At the optB88-vdW level, Ag2Ga3Sn in C2/m shows a ΔHf of 0.1 eV atom⁻¹.
At the rSCAN level, RbNa2P in R3m (remark: doubtful: it includes the strain energy of another functional's geometry) shows a ΔHf of -0.4 eV atom⁻¹.
At the PBEsol level, ZrCrW in P-4m2 shows a ΔHf of -0.1 eV atom⁻¹.
According to HSE06, Co4PtNi in Pmm2 has a ΔHf of -0.2 eV atom⁻¹.
At the PET-OMat-S (machine-learned potential) level, Sb3AsSe3 in R-3m (remark: doubtful: it includes the strain energy of another functional's geometry) shows a ΔHf of -0.2 eV atom⁻¹.
According to optB86b-vdW, Zr2TiGe2 in P4/mbm (remark: doubtful: it includes the strain energy of another functional's geometry) has a ΔHf of -0.8 eV atom⁻¹.
At the PET-OMAD-S (machine-learned potential) level, InAl2As2Sb in Cm shows a ΔHf of -0.3 eV atom⁻¹.
At the PBEsol level, Lu2Cu2SrPbS6 in Amm2 shows a ΔHf of -1.4 eV atom⁻¹.
According to SevenNet-0 (machine-learned potential), Ba2Y2O4IBr in P4mm has a ΔHf of -2.8 eV atom⁻¹.
According to optPBE-vdW, RuNi2AlC in P4/mmm has a ΔHf of -0.2 eV atom⁻¹.
At the TM level, Zr2TaS6 in C2/m (remark: doubtful: it includes the strain energy of another functional's geometry) shows a ΔHf of -1.5 eV atom⁻¹.
At the MS1 level, La3AsOS2 in C2/m (remark: doubtful: it includes the strain energy of another functional's geometry) shows a ΔHf of -2.4 eV atom⁻¹.
At the PBEsol level, Lu4Sn3PbO14 in R-3m shows a ΔHf of -2.5 eV atom⁻¹.
According to N12, MnFeCd in Pnma (remark: doubtful: it includes the strain energy of another functional's geometry) has a ΔHf of 0.4 eV atom⁻¹.
At the r2SCAN+D3(BJ) level, SbSeCl in C2 (remark: doubtful: it includes the strain energy of another functional's geometry) shows a ΔHf of -0.5 eV atom⁻¹.
According to PBEsol, Zn7Sn in Fm-3m has a ΔHf of 0.1 eV atom⁻¹.
According to PET-OMat-S (machine-learned potential), TiFePt2 in I4/mmm has a ΔHf of -0.7 eV atom⁻¹.
According to PET-OMat-S+D3(BJ) (machine-learned potential), Cd3Hg3SSe5 in P3m1 has a ΔHf of -0.4 eV atom⁻¹.
According to PBEsol, Au6In in R-3 has a ΔHf of 0.0 eV atom⁻¹.
According to r2SCAN, RePd5Si in P4/mmm has a ΔHf of -0.1 eV atom⁻¹.
According to PBEsol, Cr2CN in Ama2 has a ΔHf of -0.4 eV atom⁻¹.
According to r2SCAN, CoNiAl2 in Pmma has a ΔHf of -0.6 eV atom⁻¹.
According to rev-vdW-DF2, ZnGeSb in P-3m1 (remark: doubtful: it includes the strain energy of another functional's geometry) has a ΔHf of 0.1 eV atom⁻¹.
According to HSE06, CsLiInBi in R3m has a ΔHf of -0.4 eV atom⁻¹.